| Formula | Space group | System | Method | Remark | Result |
|---|---|---|---|---|---|
| β-Ga₂O₃ | C2/m | complex of a Ga interstitial and In replacing Ga, charge-state-specific ground-state geometry | HSE06 hybrid DFT | not checked against measurements | (3+/1+) transition level above the valence band 3.54 eV; shift per unit pressure of the (+3/+1) defect level measured from the valence band edge, ET − EV 32 meV/GPa; ∂(E_CBM − ε(+3/+1))/∂P 15 meV/GPa |
| FeSi-type RuSi | P213 | interstitial Ag | HSE06 hybrid DFT | an unsure finite-size correction; a lower state may be missing; the guest may have taken a host atom's site; spin-orbit coupling matters here, and is left out; less sure for a partly filled d or f shell; a charge may not be stable; this method missed its lab check | (1+/0) donor level above the valence band 0.34 eV; (1+/0) donor level below the conduction band 0.41 eV |
| B1 MgO | - | complex of F replacing O and Al replacing Mg, charge-state-specific ground-state geometry | HSE06 hybrid DFT | the pair may not be bound; not checked against measurements | (2+/0) transition level above the valence band 5.92 eV; shift per unit pressure of the (+2/0) defect level measured from the valence band edge, ET − EV 28 meV/GPa; ∂(E_CBM − ε(+2/0))/∂P 36 meV/GPa |
| added Ti atom in a-Si₃N₄ | - | ground-state site in each structural model, averaged over models | r2SCAN meta-GGA | not checked against measurements; a learned potential made the glass; the guest binds to a flaw of the glass in some cells; inside a band | (4+/3+) transition level above the valence band -0.39 eV |